compound & space group & system & functional & result \\
\hline
ZrNbO$_4$ & R-3m, No. 166 & uniaxial strain ∥ [11-20]: -0.75% & GGA-PBEsol & average DOS within approximately ±0.2 eV of the Fermi level 0.919 states/eV per atom; total energy per atom referenced to zero strain 0.407 meV/atom; σ (uniaxial, tension positive) -1.190 GPa \\
Ga2InP3 & P3m1 & -2.25% biaxial strain in the (0001) plane, other dimensions held & GFN1-xTB (tight binding) & total energy per atom referenced to zero strain 13.13 meV/atom; direction-averaged in-plane stress σ$_{ip}$ (positive for tension) -4.223 GPa \\